compound  space group  case  theory  remark  highest Γ-point phonon frequency [cm⁻¹]
Hg₃PbS₄  No. 215  -  GGA-PBEsol  without LO-TO splitting  263
PtV2S6  C2/m  -  rVV10  without LO-TO splitting  398
C₉H₆FeO₈  No. 2  at 1 GPa  rVV10  without LO-TO splitting  3119
C2H5N7O4  P21/c  at 0.5 GPa  HSE06+D3(BJ)  without LO-TO splitting  3467
HfMn2Ga4  Immm  -  SevenNet-0 (machine-learned potential)  without LO-TO splitting  251
AuIr₅  No. 65  -  SevenNet-l3i5 (machine-learned potential)  without LO-TO splitting  156
NiCo₄RhPt₂  No. 123  -  GGA-PBEsol  without LO-TO splitting  264
Al₄NiAgRu₂  No. 99  -  HSE  without LO-TO splitting  394
AgBGeO₄  No. 82  -  MACE-MPA-0+D3(BJ) (machine-learned potential)  without LO-TO splitting  912
C10H6B2F4N4  C2/m  -  rVV10  without LO-TO splitting  3382
Ag₂BeSiTe₄  No. 121  -  MACE-MPA-0 (machine-learned potential)  without LO-TO splitting  432
ordered Rb₁.₅KLi₀.₅As  No. 166  -  GGA-PBEsol  without LO-TO splitting  465
divanadium nitride  No. 136  -  SevenNet-l3i5 (machine-learned potential)  without LO-TO splitting  536
Ga₃Ag₇  No. 12  -  SevenNet-0 (machine-learned potential)  without LO-TO splitting  144
Fe₂HfGe  No. 225  -  LDA  without LO-TO splitting  281
Al₂CdTe₄  No. 111  -  PET-OMAD-S (machine-learned potential)  without LO-TO splitting  346
VSn2TaO8  Immm  -  GGA-PBEsol  without LO-TO splitting  775
TaCsBr₃  No. 194  -  PET-MAD-S 1.6 (machine-learned potential)  without LO-TO splitting  184
C₄H₂N₂O₄  No. 14  at 4.5 GPa  rVV10  without LO-TO splitting  3109
Al₃N₂As  No. 119  (001) plane strained biaxially by +1.5%  r²SCAN  without LO-TO splitting  631
GaHg₂LiSe₄  No. 82  -  GGA-PBEsol  without LO-TO splitting  365
Ga₆Co₅Mn  No. 65  -  PET-OMat-S (machine-learned potential)  without LO-TO splitting  276
Au₂TeBr₆  No. 148  -  r2SCAN+D3(BJ)  without LO-TO splitting  181
TaHf  No. 221  (001) plane strained biaxially by -2.25%  PET-OMAD-S (machine-learned potential)  without LO-TO splitting  144